Simulation summary

When Mg2Zn [Pnnm] is calculated with r2SCAN meta-GGA, the net magnetization is 0.00 μB per atom.
We ran r2SCAN meta-GGA on TaBeSi [P6$_{3}$/mmc, No. 194] and found that its majority-minus-minority spin polarisation of the current is 0.00 %, its lowest plasma frequency ω$_{p}$ along any direction is 5.42 eV, its largest principal plasma frequency is 6.25 eV, its resistivity–MFP product is 11.5 10⁻¹⁶ Ω m², its ρ$_{0λ}$ along the optimal transport axis is 10.2 10⁻¹⁶ Ω m² and its resistivity–mean free path product along the least favorable axis is 12.4 10⁻¹⁶ Ω m².